Simulation summary

r²SCAN predicts that a randomly substituted solid solution of Ba2Y0.25Tm0.75RuO6 (Fm-3m) has an average yttrium–oxygen nearest-neighbour (NN) separation of 2.21 Å and an average thulium–oxygen nearest-neighbour (NN) separation of 2.19 Å.

r2SCAN+rVV10 with HSE06 band edges gives a Cd interstitial in orthorhombic Cd2ZnSe3 (Imm2) (in the growth that favours it most) (remark: further charges may be stable) a formation energy ΔEf with the Fermi level at the center of the bandgap of 1.00 eV.

r²SCAN predicts that the (101) surface of ZnFeSnO4 (Imma) (ending in Fe over Zn and, on the other side, ending in Zn over 4 O) has a mean surface energy γ of 1.08 J/m^2 and a mean tensile surface stress averaged over in-plane directions of -0.1 N/m.

HSE gives the (100) monoclinic Th(C2O4)2·2H2O surface (C2/c) (H termination above H, half a layer of O and O, from the bulk band edges) an electron affinity of 2.45 eV.

r2SCAN+U predicts that the (110) surface of Na2TiCl4 (Pbam) (ending in Na over Cl, from the bulk band edges) has an electron affinity of 1.89 eV.

HSE predicts that C on O's site next to Si on In's site in bixbyite In2O3 (Ia-3) (remark: C_O–Si_In(+3) has rearranged away from the named sites; shallow levels aren't counted) has a lowest stable charge state of 3 e.

r2SCAN+rVV10 with HSE06 band edges predicts that Tm on In's site in BaIn2Se4 (Fddd) (site 32h at 0.09 0.3 0.25, in the growth that favours it most) has a defect formation energy of the 0 charge state for EF at the valence band edge of 0.94 eV, a defect formation energy of the -1 charge state for EF at the valence band edge of 3.95 eV and a defect formation energy of the -2 charge state for EF at the valence band edge of 6.11 eV.

r²SCAN gives a dilute Ga solute in Fe3Ge (Pm-3m) (remark: it replaces Ge; with a chemical potential of -0.2 eV for the replaced atom) a solution energy relative to the elemental solute of -0.43 eV.